Computed values

[r2SCAN+rVV10] CsAgS3 in C2/c: mean atomic volume = 27 Å3/atom
[r2SCAN+rVV10] InGaAsP in No. 160: mean atomic volume = 24 Å3/atom
[DFT (r2SCAN)] NaV8O14 in No. 26: mean atomic volume = 10 Å3/atom
[DFT (r2SCAN)] Sr14Sn3As12 in No. 146: mean atomic volume = 30 Å3/atom